DFT results

amorphous Zr55Ti25Hf20 oxide
functional: r2SCAN+rVV10
remark: a learned potential made the glass; this method failed its lab check; its conductivities tend to be low
k_AF (T = 100 K): 0.463 W m⁻¹ K⁻¹
k_AF (T = 150 K): 0.669 W m⁻¹ K⁻¹
k_AF (T = 200 K): 0.821 W m⁻¹ K⁻¹
k_AF (T = 250 K): 0.930 W m⁻¹ K⁻¹
k_AF (T = 400 K): 1.10 W m⁻¹ K⁻¹
k_AF (T = 500 K): 1.15 W m⁻¹ K⁻¹

amorphous Si₄₂.₈₆N₅₇.₁₄, Si-site In
functional: HSE06
remark: this method missed its lab check in oxides; a learned potential made the glass; only 3 of 6 sites gave a value
standard deviation of the vertical -3 → -2 trap level above the valence band edge, taken over sites: 0.44 eV